Calculated properties

self-trapped holes (a peroxide at charge +2) in amorphous In-Ga-Zn oxide (In:Ga:Zn = 1:2:1), on atoms within a few Å of an O site at the top of the valence band, originally bonded to Ga at 1.92 Å, Zn at 1.92 Å, Zn at 1.95 Å, In at 2.41 Å, Fermi level at the conduction band minimum, against the perfect film / HSE06 (relaxed in HSE06) (remark: a learned potential made the glass; not checked against measurements, and a related check on crystals missed; one site in one model; includes a lasting rearrangement of the glass) / formation energy at charge +1 1.66 eV
Co₂HfSi₂ (#139), (111)-oriented single crystal, current in the (111) plane at 90° to [1-10], completely diffuse boundary scattering at the surfaces / r2SCAN + a Boltzmann size-effect model (remark: not checked against measurements; its bulk resistivity comes from a calculation that missed its lab check) / thin-film resistivity at 295 K and 5 nm thickness 15.4 micro-ohm cm / thin-film resistivity at 295 K and 10 nm thickness 11.8 micro-ohm cm / thin-film resistivity at 295 K and 20 nm thickness 9.96 micro-ohm cm
the gas-phase dissociative ionization e⁻ + S(OH)(OEt) → S(OH) + OEt⁺ (rearranged) + 2 e⁻ / r2SCAN-D4//ωB97X-D3(BJ) (remark: not checked against measurements) / reaction threshold energy from thermochemistry at 0 K 8.97 eV
monoclinic (P21/c) ZrO2 with Ba on 6.25% of the cation sites and W on 6.25% of the cation sites, stress-free, one quasi-random Zr28Ba2W2O64 cell / HSE06 (remark: not checked against measurements) / smallest pseudocubic lattice constant 5.181 Å / median of the three pseudocubic lattice parameters 5.217 Å / longest pseudocubic axis 5.443 Å
β-Ga₂O₃ (space group C2/m) doped with 6.3×10²⁰ cm⁻³ H substituting for 1.11% of the O, uncharged dopants in a regular array, each next to 3 gallium atoms (1 in tetrahedral positions), r2SCAN lattice as before doping, mirror-only site symmetry, SOC ignored / LAK on r2SCAN geometries (remark: not checked against measurements; another form is close in energy, and other methods may prefer it) / energy of the lowest VBM-derived level in the doped crystal relative to the undoped VBM -0.174 eV / spectral weight of the lowest sublevel of the split valence band edge 7 % / valence band edge shift due to doping (second split component from the bottom) -0.006 eV / spectral weight w of the second-lowest-lying state split from the VB edge 88 %
amorphous Si3N4 with 4.3 NH2 and 4.3 NH per nm², reaction N-H* + CoCp2 → N-Co(C5H5)* + CpH (CoCp2 = bis(cyclopentadienyl)cobalt), 1.16 nm² cell / r2SCAN+rVV10 (remark: not checked against measurements; its edge-sharing tetrahedra may be unusually reactive; its electronic state is in doubt; one patch of a glass that a learned potential made; the slab has a lower form) / reaction energy between isolated reactants and isolated products 1.27 eV / desorption energy of the gaseous by-product 1.48 eV
gas-phase dissociation GaMeF → GaMe + F / CCSD(T)//ωB97X-D3(BJ) (remark: not checked against measurements) / BDE at 0 K 4.01 eV
diamond cubic Si (Fd-3m), Mo on Si's site, net spin 2 μB at charge 0 and 1 μB at charge -1 / r2SCAN (remark: one charge would lose its carrier to a band) / ΔQ in the one-dimensional configuration coordinate diagram (0/-1) 0.59 amu^½ Å / maximum atomic displacement between charge states 0 and -1 0.04 Å
electron-attachment-induced fragmentation of vapor-phase NbF₂Cl₃ into NbFCl₃⁻ and neutral F / r2SCAN-D4//ωB97X-D3(BJ) (remark: not checked against measurements) / reaction threshold energy from thermochemistry at 0 K 2.86 eV
the gas-phase dissociative electron attachment e⁻ + SnFI → SnI + F⁻ / ωB97M-V//ωB97X-D3(BJ) (remark: not checked against measurements) / reaction threshold energy from thermochemistry at 0 K 1.61 eV
hafnium zirconate (#2), Cu incorporated on the Hf sublattice, ordered phase of the alloy / HSE06 (remark: this method missed its lab check on levels) / E_ZPL (electron capture, initial charge -1) 4.04 eV / relaxation energy for electron capture in charge state -1 1.17 eV / ⟨ħω⟩ (e⁻ capture, initial q = -1) 60 meV / classical energy barrier to non-radiative electron capture by the defect in charge state -1 1.75 eV / luminescence peak if a centre of charge -1 captures an electron radiatively 2.87 eV / emission linewidth at room temperature for electron capture by the -1 charge state 0.69 eV
oxidative attack of aqueous HO₂⁻ on the Si–H bond of SiF₃-H, 1 M etchant, +3 explicit H2O, multi-step oxidation / ωB97M-V/SMD//B3LYP-D4 (remark: this method missed its lab check; the change with temperature is unreliable; probably too high, as this functional overestimates saddles with a long O-O bond) / largest free energy barrier at 80 °C measured from the reactants or any preceding on- or off-pathway minimum 85.4 kJ/mol / log10 of the per-bond transition state theory rate in s⁻¹ at 80 °C in 1 M etchant 0.2
surface reaction CH₃CNC(CH₃)NC(CH₂)CH₂* → CH₂C(CH₂)NC(CH₃)NCCH₂* + H* on the Ni-terminated δ-Ni₂Si(100) surface (axes b < a < c) / r2SCAN+rVV10//rev-vdW-DF2 (remark: not checked against measurements) / reaction energy E_rxn, non-interacting separate adsorbates 0.06 eV
amorphous In-Ga-Zn-O (In:Ga:Zn = 3:1:1), In atom (neighbours O at 2.02, 2.08, 2.08, 2.11 and 2.31 Å; nearest metal Ga at 3.05 Å; 4.03 Å from the defect) at an O vacancy (charge +1; the missing O was bonded to 2 In, 1 Ga and 1 Zn; nearest metals Ga at 1.6 Å, In at 2.2 Å, In at 2.3 Å, Zn at 2.6 Å and Ga at 3.2 Å) / LAK on r2SCAN geometries (remark: not checked against measurements; a learned potential made the glass; the structure isn't a minimum in HSE06; it may ionize in a larger cell; the isotropic part lacks core polarization; this form is never the stable one in HSE06) / isotropic ¹¹⁵In HFCC 59.6 MHz / principal value of A(¹¹⁵In) with the smallest magnitude 58.4 MHz / principal ¹¹⁵In hyperfine coupling constant of intermediate magnitude 59.6 MHz / largest-magnitude eigenvalue of the In-115 hyperfine matrix 60.8 MHz
organosilicate glass (SiCOH) with one methyl group to three Si (modelled as Si30C10O55H30), reaction Si-O + H2 → Si-H + H-O of one molecule with one Si-O bond, at one 1.63 Å bond picked for a low product, with the attacked Si bonded to 3 O and 1 C, and the leaving O to 2 Si at an angle of 145° to the bond / transition-state theory on r2SCAN+rVV10 (remark: not checked against measurements; the glass is a bond-switching model; may be several orders of magnitude too high; no tunnelling or back reaction) / base-10 logarithm of the unimolecular rate constant in s⁻¹ for reaction of the pre-reactive complex at 25 °C -34.6 / base-10 logarithm of the per-bond reaction rate in s⁻¹ under equilibrium with the gas phase (p = 1 bar, T = 25 °C) -38.0
solid Au(C9H18N2)(hmds) (C9H18N2 has SMILES CC(C)N1[C-]=[N+](C(C)C)CC1), crystalline molecular solid, C2/c symmetry, primitive-cell Z = 2 / rev-vdW-DF2 / volumetric mass density 1.622 g/cm3 / lattice parameter along the unique axis 12.426 Å